According to transition-state theory on ωB97M-V//r2SCAN+rVV10, the reaction Mo(cht)(CO)3 → Mo(cht)(CO)2* + CO (Mo(cht)(CO)3 = tricarbonyl(cycloheptatriene)molybdenum) at a full inhibitor layer of trimethoxy(propyl)silane (bound by Si(nPr)(OMe)3 + H* → SiC5H13O2* + CH4O; 2.8 per nm²) on OH-terminated amorphous SiO2 (4.1 OH nm⁻²) (in-plane cell area 1.45 nm², pressure of the gas 10 Pa) (remark: not checked against measurements; a structure isn't fully relaxed; from a constrained structure, not a true saddle; one patch of a glass that a learned potential made; the final products' energy is unknown; the slab has a lower form; with estimated vibrations) has a lg(r_net / s⁻¹) per site, competing pathways excluded, T = 150 °C of -45.9, a lg(r_net / s⁻¹) per site, competing pathways excluded, T = 250 °C of -37.4 and a lg(r_net / s⁻¹) per site, competing pathways excluded, T = 350 °C of -31.6.
According to transition-state theory on r2SCAN+rVV10, the reaction [C2H3O2]* + Mo(cht)(CO)3 → [C2H3O2]Mo(cht)(CO)2* + CO (Mo(cht)(CO)3 = tricarbonyl(cycloheptatriene)molybdenum) at a full inhibitor layer of acetic acid (bound by AcOH + NH2* → C2H3O2* + NH3; 4.3 per nm²), less one molecule per cell, on amorphous Si3N4 with 4.3 NH2 and 4.3 NH per nm² (1.16 nm² cell, gas at 10 Pa) (remark: not checked against measurements; an unconfirmed saddle; its edge-sharing tetrahedra may be unusually reactive; one patch of a glass that a learned potential made; the separated products may be too high; the slab has a lower form; with estimated vibrations) has a lg(r_net / s⁻¹) per site, competing pathways excluded, T = 150 °C of -10.9, a lg(r_net / s⁻¹) per site, competing pathways excluded, T = 250 °C of -9.0 and a lg(r_net / s⁻¹) per site, competing pathways excluded, T = 350 °C of -7.8.
According to transition-state theory on rev-vdW-DF2//r2SCAN+rVV10, the reaction [C2H3O2]* + Mo(CO)6 → [C2H3O2]Mo(CO)5* + CO at a full inhibitor layer of acetic acid (bound by AcOH → C2H3O2* + ½ H2; 7.4 per nm²), less one molecule per cell, on bare W(110) (1.48 nm² cell, gas at 10 Pa) (remark: not checked against measurements; a lower path may exist; with estimated vibrations) has a lg(r_net / s⁻¹) per site, competing pathways excluded, T = 150 °C of -23.8, a lg(r_net / s⁻¹) per site, competing pathways excluded, T = 250 °C of -19.7 and a lg(r_net / s⁻¹) per site, competing pathways excluded, T = 350 °C of -17.0.
According to transition-state theory on rev-vdW-DF2//r2SCAN+rVV10, the reaction Hf(MeCp)2Me(OMe) → Hf(MeCp)2(OMe)* + Me* (Hf(MeCp)2Me(OMe) = methoxo(methyl)bis(methylcyclopentadienyl)hafnium) at a full inhibitor layer of 3-hexyne (bound by hexyne → C6H9* + ½ H2; 3.2 per nm²) on clean Ru(0001) surface (in-plane cell area 1.57 nm², pressure of the gas 10 Pa) (remark: not checked against measurements; a product has no bond to the surface, and might desorb; an unconfirmed saddle; the product can fall back, so it assumes a further step that takes 1 s; with estimated vibrations) has a lg(r_net / s⁻¹) per site, competing pathways excluded, T = 150 °C of -26.6, a lg(r_net / s⁻¹) per site, competing pathways excluded, T = 250 °C of -22.4 and a lg(r_net / s⁻¹) per site, competing pathways excluded, T = 350 °C of -20.4.